Computed values

With HSE06-D3(BJ)//r2SCAN+rVV10, we obtain for the etch step (*Ge)GeCl3 + Cl(g) → *Ge• + GeCl4(g) (Cl• breaking the last Ge-Ge back bond) on Ge(111) with a full layer of H, one on each top Ge atom (simulation cell with a 1.25 nm² cross-section parallel to the surface) (remark: this method missed its lab check on barriers; a barrierless path may exist; any barrier to the etchant's arrival is left out; its electronic state is in doubt; semilocal DFT tends to lower or remove radicals' barriers; the saddle covers only a later part of the step) a forward activation energy, relative to the initial state (IS) of 0.28 eV and a maximum energy climb along the path through desorption, from any state to a later one of 0.65 eV.